Q: What does r²SCAN+rVV10 give for monoclinic (P21/c) Hf0.5Zr0.5O2 with N on 3.12% of the anion sites and compensating vacancies on 1.56% of the O sites (clamped to the polar phase's (001) plane at 0% biaxial strain, in its own lowest orientation, one quasi-random Hf16Zr16O61N2 cell) (remark: not checked against measurements)?
A: The ΔE relative to the polar Pca2_1 film is -42.5 meV per formula unit.